First-principles data

We ran r2SCAN on SrRh3Zn2 (P6/mmm) and found that its bulk modulus is 127 GPa.

When Nb2Ru3In (P4/mmm) is calculated with PET-OMAD-S (machine-learned potential), the stiffness matrix element C44 is 81.74 GPa, the polycrystalline Poisson's ratio ν (Hill average) is 0.349, the polycrystalline P-wave velocity is 5.271 km/s, the transverse acoustic velocity v$_{T}$ in polycrystalline form is 2.539 km/s and the θ$_{D}$ from elastic constants is 339.3 K.

We ran HSE12+SOC on a (010) film of La3Au2As4 (about 8 Å thick (on the ordered crystal's own axes)) and found that its calculated band gap E$_{g}$ is 0.00 eV.

When a P dopant on an As site (PAs) in As$_{2}$BK$_{3}$ (C2/c) (1 in 8) is calculated with PET-OMat-S (machine-learned potential), the ΔE$_{sub}$ is -0.19 eV.

When Fe substituting for Sn (7-fold site) in Ru3Sn7 (Im-3m) (1 in 28) is calculated with LDA (remark: doubtful: the moment doesn't fit the electron count, so bands are partly filled on this k-mesh), the total magnetization of the cell is 3.739 μB and the maximum spin magnetic moment on a single atom is 3.032 μB.

We ran r2SCAN on a Cd dopant on a Pd site (CdPd) in B2 AlPd (1 in 16) and found that its lattice parameter a is 3.066 Å, its average bond length at the dopant site (8 nearest neighbors) is 2.758 Å and its change in cell volume per atom is 1.447 %.

When a (110)-cut slab of AlAuScZn (about 9 Å thick, with Hg for the outermost Zn) is calculated with PBEsol, the E$_{vac}$ − E$_{F}$ is 4.29 eV.

We ran PBEsol on AuCuSn$_{2}$(10$\bar{1}$0) (P$\bar{3}$m1) (3.7 Å film) and found that its specific surface energy is 0.70 J/m2.

When a neutral Sb-on-In antisite (SbIn) (next to 4 As) in Al$_{4}$As$_{3}$In$_{2}$Sb$_{3}$ (P3m1) (48-atom cell) is calculated with LDA, the calculated E$_{LUMO}$ − E$_{HOMO}$ is 0.000 eV.

When ordered LaSe$_{1.75}$S$_{0.25}$ (P1) is calculated with r2SCAN, the atomic volume is 25.9 Å^3/atom.

When AlSb$_{4}$SnZr$_{10}$ (C2) is calculated with r2SCAN, the D(E) averaged from about 0.4 eV below to about 0.4 eV above E$_{F}$ is 0.677 states/eV per atom.

We ran r2SCAN on the neutral Fe vacancy (VFe) in AuFeSc$_{2}$ (P4/mmm) (32-atom cell) and found that its average nearest-neighbor outward relaxation at the defect site is -0.025 Å and its largest host-atom relaxation distance is 0.049 Å.